With r2SCAN-L, we obtain for the neutral point defect B$_\text{i}$ in Zr$_6$CoAs$_2$ (#157) (27-atom supercell, referenced to the pure elements) (remark: doubtful: it includes the strain energy of another functional's geometry) a formation energy of 0.11 eV.